Simulation summary

* Fe2MgNb (Fm-3m, no. 225): PET-OMat-S (machine-learned potential) (remark: doubtful: the cell is unstable against strain in DFT) polycrystalline longitudinal sound velocity 5.715 km/s, shear sound speed (polycrystalline) 3.133 km/s, elastic Debye temperature θ_D 434.2 K
* FeGeMn2 (P4/mmm, no. 123): MACE-MPA-0 (machine-learned potential) c44 113.4 GPa, polycrystalline Poisson's ratio ν (Hill average) 0.268, polycrystalline longitudinal sound velocity 5.082 km/s, shear sound speed (polycrystalline) 2.862 km/s, elastic Debye temperature θ_D 411.6 K
* BaO3Sb (C2/m, no. 12): SevenNet-l3i5 (machine-learned potential) cell volume per atom 16 Å³ per atom
* CaO6V2 (C2/m, no. 12), -0.5% strain applied along the [010] axis: DFT-r2SCAN (remark: doubtful) m_e* 6.10 m_e
* HfKO6TiY (F-43m, no. 216), at the lattice parameters of KLaHfTiO6: DFT-HSE06 computed minimum direct energy gap 3.730 eV
* La4Ni6Au2SiGe7 (I-42m), +2% biaxial strain in the (001) plane: DFT-r2SCAN density of states within about 0.4 eV of the Fermi energy 0.534 states/eV per atom, average in-plane stress (σ_xx + σ_yy)/2 (tensile > 0) 3.102 GPa
* C2N2S3 (Pnma), at 4 GPa: GW (G₀W₀@PBEsol) computed E_g 4.0 eV
* CdMg5S5Se (P3m1, no. 156): DFT-HSE06 m_e* 0.28 m_e